Computed values

Task: estimate the PW91 result for V3TiO8 (Pmm2) (remark: doubtful: the cells may differ in a second way, such as a distortion that only some of them made, so their differences needn't come from the stated change).
Answer: electronic DOS in a window of about ±0.4 eV centered on the Fermi energy 0.449 states/eV per atom and DOS spin polarization near EF 75.42 %

Task: estimate the revTPSS result for ordered W0.5Mo0.5 (Cmmm).
Answer: electronic DOS in a window of about ±0.4 eV centered on the Fermi energy 0.559 states/eV per atom

Task: estimate the GFN1-xTB (tight binding) result for Si2CGe (P3m1) (+1.5% strain applied along the [1-100] axis).
Answer: electronic DOS in a window of about ±0.4 eV centered on the Fermi energy 0.181 states/eV per atom

Q: What does WC give for Sn2CuAg (P-3m1)?
A: The electronic DOS in a window of about ±0.4 eV centered on the Fermi energy is 0.336 states/eV per atom.